| formula | symmetry | system | functional | remark | result |
|---|---|---|---|---|---|
| GaAl<sub>3</sub>Ge<sub>2</sub>O<sub>10</sub> | Cm, No. 8 | - | TM | - | computed energy band gap 4.0 eV |
| (010)-oriented SnGaAg<sub>2</sub>Sr surface | Imm2, No. 44 | film thickness 6.7 Å | r2SCAN+SOC | - | work function 3.8 eV |
| pentaniobium trisilicide | Fmmm, No. 69 | vanadium dopant on a niobium site (4-fold site), 1 of 20 replaced | DFT-LDA | doubtful: it includes the strain energy of another functional's geometry | substitution energy E<sub>sub</sub> 0.0 eV |
| GaIn<sub>3</sub>Se<sub>3</sub>S | Pm, No. 6 | nanosheet, 1 layer thick | HSE06+D3(BJ) | doubtful: it includes the strain energy of another functional's geometry | formation energy per atom -0.5 eV per atom |
| CrCo3 | - | (0001) film, about 8 Å thick, with Ni for the outermost Co | DFT-LDA | doubtful | work function 5.4 eV |
| orthorhombic distrontium silicide | - | neutral hydrogen in an interstitial position (H<sub>i</sub>), Sr-rich limit, 24-atom supercell | rev-vdW-DF2 | - | formation energy E<sub>f</sub> 0.2 eV |
| 1T-hafnium(IV) telluride | P-3m1, No. 164 | - | LDA (VWN) | - | near-Fermi-level density of states (DOS, window half-width ≈ 0.4 eV) 0.297 states/eV per atom |
| CoI<sub>3</sub> | C2/m, No. 12 | neutral hydrogen in an interstitial position (H<sub>i</sub>), 32-atom supercell | r2SCAN meta-GGA | - | total magnetization of the cell 1 μ_B; largest local spin magnetic moment μ<sub>spin</sub> 0.904 μ_B |
| AgLiBi<sub>2</sub>Ba<sub>2</sub>S<sub>2</sub>Se<sub>4</sub> | Amm2, No. 38 | - | PET-OMAD-S+D3(BJ) (machine-learned potential) | - | bulk modulus K 53 GPa |
| AuGaS2 | Cc | - | r2SCAN+D3(BJ)-ATM+SOC | - | directionally averaged hole effective mass (harmonic mean) 0.468 m₀ |
| TaW3S4Se4 | Imm2 | neutral Se-on-S antisite (next to 1 Ta and 2 W), 24-atom cell, from the pure elements | HSE06+D3(BJ) | doubtful: it includes the strain energy of another functional's geometry | formation energy E<sub>f</sub> 0.5 eV |
| CoC<sub>4</sub>N<sub>2</sub>H<sub>4</sub>Cl<sub>2</sub> | - | arsenic dopant on a carbon site (As<sub>C</sub>) in a sheet, 1 of 8 replaced | r2SCAN meta-GGA | - | a 3.521 angstrom; b lattice parameter 6.827 angstrom; thickness d from the bottommost to the topmost atom 4.226 angstrom; average nearest-neighbor distance at the doped site 1.553 angstrom; ΔA<sub>atom</sub>/A<sub>atom</sub> -3.050 % |
| (110)-oriented AuNiPd<sub>2</sub> surface | P4/mmm, No. 123 | film thickness 5.9 Å | HSE12 | doubtful: the cells may be in different spin or electronic states, so their differences needn't come from the stated change | near-Fermi-level density of states (DOS, window half-width ≈ 0.2 eV) 0.231 states/eV per atom; spin polarisation near the Fermi level -11.03 % |
| (10-11)-oriented Ga<sub>6</sub>Zr<sub>10</sub>N surface | P-31m, No. 162 | film thickness 8.7 Å | BEEF-vdW | - | near-Fermi-level density of states (DOS, window half-width ≈ 0.2 eV) 0.990 states/eV per atom |
| YInSn | P3m1 | (11-20) surface, 11.4 Å film | r2SCAN meta-GGA | - | work function 4.1 eV |
| Rh2CuAl3 | P4/mmm | - | DFT (PBEsol) | - | bulk modulus K 181 GPa |
| USb<sub>2</sub>O<sub>6</sub> | C2/m, No. 12 | nanosheet, 2 monolayers | r2SCAN+D4 | - | conduction band minimum below the vacuum level 4.3 eV |
| (10-11)-oriented Bi<sub>2</sub>Zn<sub>2</sub>Ca surface | P-3m1, No. 164 | film thickness 7.0 Å | HSE06 hybrid DFT | - | computed min. direct gap 0.918 eV |
| (100)-oriented NiNbZrSi<sub>2</sub> surface | C2/m, No. 12 | film thickness 8.7 Å | HSE06 hybrid DFT | - | near-Fermi-level density of states (DOS, window half-width ≈ 0.2 eV) 0.388 states/eV per atom |
| Sb<sub>6</sub>STe<sub>8</sub> | - | nanosheet | r2SCAN+D3(BJ) | doubtful | conduction band minimum below the vacuum level 4.4 eV |
| Zn<sub>5</sub>Cu<sub>4</sub> | I4/mmm, No. 139 | - | OFR2 | - | computed energy band gap 0.0 eV |
| Zn<sub>4</sub>P<sub>6</sub>N<sub>12</sub>O | I-43m, No. 217 | gallium dopant on a zinc site (Ga<sub>Zn</sub>), 1 of 8 replaced | r2SCAN meta-GGA | - | total magnetization of the cell 1 μ_B; largest local spin magnetic moment μ<sub>spin</sub> 0.197 μ_B |
| Ta2NbCN2 | P3m1 | - | optB86b-vdW | - | near-Fermi-level density of states (DOS, window half-width ≈ 0.4 eV) 0.420 states/eV per atom |
| CdPb<sub>2</sub>O<sub>2</sub>I<sub>2</sub> | C2/m, No. 12 | nanosheet, 2 monolayers | DFT-LDA | - | conduction-band effective mass 0.35 m₀ |
| Ag<sub>2</sub>Ba<sub>2</sub>SeTeF<sub>2</sub> | P4mm, No. 99 | bismuth dopant on a selenium site (Bi<sub>Se</sub>), 1 of 4 replaced | DFT (PBEsol) | doubtful | total magnetization of the cell 0.327 μ_B; largest local spin magnetic moment μ<sub>spin</sub> 0.063 μ_B |
| GaRhZr | Amm2, No. 38 | - | r2SCAN meta-GGA | - | computed energy band gap 0.0 eV |
| (110)-oriented TiNaCs<sub>2</sub>Cl<sub>6</sub> surface | Fm-3m, No. 225 | film thickness 7.3 Å | r2SCAN meta-GGA | - | average nearest-neighbour interatomic distance 2.673 angstrom; vertical distance between the film's topmost and bottommost nuclei 6.921 angstrom; shortest nearest-neighbor distance 2.331 angstrom |
| (100)-oriented Ru<sub>2</sub>WNbTa<sub>2</sub> surface | Cmmm, No. 65 | film thickness 4.4 Å | PET-OMAD-S (machine-learned potential) | - | specific surface energy 2.5 J/m² |
| (110)-oriented Sn<sub>4</sub>In<sub>2</sub>NiSc<sub>2</sub> surface | Cmmm, No. 65 | film thickness 12.4 Å | r2SCAN meta-GGA | - | average nearest-neighbour interatomic distance 2.766 angstrom; vertical distance between the film's topmost and bottommost nuclei 11.67 angstrom; shortest nearest-neighbor distance 2.574 angstrom |
| delafossite PdRhO<sub>2</sub> | - | neutral oxygen vacancy defect (Vac<sub>O</sub>), 28-atom supercell | BEEF-vdW | - | near-Fermi-level density of states (DOS, window half-width ≈ 0.4 eV) 0.344 states/eV per atom |
| Al<sub>5</sub>Cu<sub>2</sub>AgCo<sub>2</sub> | Cm, No. 8 | - | r2SCAN meta-GGA | - | a 12.09 angstrom; b lattice parameter 4.020 angstrom; cell parameter along the c axis 6.663 angstrom |
| (001)-oriented Cu<sub>2</sub>Ba<sub>3</sub>Si<sub>4</sub> surface | C2/m, No. 12 | film thickness 8.7 Å | DFT-LDA | - | specific surface energy 1.1 J/m² |